First-principles data

With DFT (r2SCAN), we obtain for the hafnium–calcium complex (Hf_Al–Ca_La) in rhombohedral perovskite LaAlO3 a binding energy of the complex for Ca_La′ + Hf_Al• -> (Ca_La–Hf_Al)× (positive if bound) of 0.25 eV.